First-principles data

compound & case & method & remark & harmonic wavenumber [cm-1] \\
\hline
α-cristobalite SiO$_2$(101) slab bearing 4.9 single silanols (≡Si-OH) per square nanometer of surface & band of the Si-O stretch of OH bonded to Al and Si (one mode per cell) at the reacting site before the step Al-O-H* + Hf(NMe2)4 → Al-O-Hf(NMe2)3* + HNMe2 (earlier: AlMe3 monomer binds at O-H and loses Me as CH4, then H2O replaces the grafted group's Me with OH, releasing CH4 (twice)), 1.6 nm² cell & rev-vdW-DF2 & such values missed their lab check in r2SCAN+rVV10; less sure, as it couples to atoms that were held & 793 \\